Task: estimate the r2SCAN meta-GGA result for Ra2CaMoO6 (Fm-3m).
Answer: shear modulus 68 GPa and Young's modulus 172 GPa

Q: What does r2SCAN meta-GGA give for SrAg2As2O7 (C2)?
A: The shear modulus is 17 GPa and the Young's modulus is 47 GPa.

Task: estimate the r2SCAN meta-GGA result for Sc2RhIr11Sn2B2 (Pmm2).
Answer: shear modulus 132 GPa and Young's modulus 341 GPa

Task: estimate the r2SCAN meta-GGA result for LiGeBO3 (Cc).
Answer: shear modulus 27 GPa and Young's modulus 67 GPa

Q: What does r²SCAN+rVV10 give for LaPdCu2 (Pnma)?
A: The shear modulus is 14 GPa and the Young's modulus is 40 GPa.

Task: estimate the r²SCAN+rVV10 result for CsNa2SbSe4 (I-42m).
Answer: shear modulus 8 GPa and Young's modulus 21 GPa

Task: estimate the r2SCAN meta-GGA result for ordered Ba0.5Sr0.5NiO2 (I4/mmm).
Answer: shear modulus 71.7 GPa and Young's modulus 178 GPa

Task: estimate the r2SCAN meta-GGA result for KBa5Hf4OsReO18 (P2/m).
Answer: shear modulus 108 GPa and Young's modulus 269 GPa